Simulation summary

| Compound | Symmetry | System | Method | Result | observed |
|---|---|---|---|---|---|
| Mn2FeTaO6 | R3 | - | DFT-HSE06 | theoretical band gap 2.58 eV | - |
| LuAgTe2 | P3m1 | carriers: holes | full matrix elements in PBEsol, on HSE06's bands | hole mobility from full matrix elements 180 cm²/(V s) | - |
| ZrVO4 | P2/c | - | DFT-r2SCAN | density 5.49 g/cm³; energy above competing phases 10 meV/atom; cohesive energy 6.78 eV/atom | - |
| BiSb3Se6 | P2_1/m | - | DFT-HSE06 | theoretical least direct gap 1.08 eV | - |
| Zn2TeO5 | C2/c | temperature: 300 | Boltzmann equation in PET-MAD, on a structure that the potential relaxed and DFT didn't | mean lattice thermal conductivity at 300 K by the Boltzmann equation in a learned potential 2.97 W/(m K); lattice thermal conductivity in its best direction at 300 K by the Boltzmann equation in a learned potential 3.87 W/(m K); lattice thermal conductivity in its worst direction at 300 K by the Boltzmann equation in a learned potential 2.37 W/(m K); ratio of the best direction's lattice thermal conductivity to the worst's at 300 K by the Boltzmann equation in a learned potential 1.63; mean lattice thermal conductivity with one isotope of each element at 300 K by the Boltzmann equation in a learned potential 2.99 W/(m K); mean width of the phonons, as a share of their frequency, at 300 K by the Boltzmann equation in a learned potential 3.29 % | - |
| Cd5Te4S | R3m | - | r2SCAN+rVV10 | volume 32.6 Å³/atom | - |
| KLaO2 | R-3m | - | HSEsol | theoretical least direct gap 5.14 eV; theoretical band gap with spin-orbit coupling 5.04 eV; density 4.83 g/cm³; energy above competing phases -107 meV/atom | density = 4.72 g/cm³ (α-NaFeO2 type, X-ray density) |
| TaNi5Zn2 | I4/mmm | - | DFT-r2SCAN | shear modulus 94 GPa; Young's modulus 243 GPa | - |